First-principles data

Task: estimate the PBEsol ΔSCF on r2SCAN+rVV10 geometries result for a surface Mo atom (bonded to 2 O and 10 Mo, and to O and C of the adsorbate; 1.0 Å below the adsorbate-free surface's top heavy atom) beside intact adsorbed W(CO)6 on Mo(110), with half a layer of O in threefold hollows (2×1) (coverage 0.89 per nm²) (remark: its lab check passed, but had no case like this; at best metastable, as a reacted form is lower).
Answer: Mo 3d5/2 core-electron binding energy (CEBE) from E_F on a scale anchored to one measured line 228.34 eV and Mo 3d5/2 binding energy shift relative to the substrate peak 0.45 eV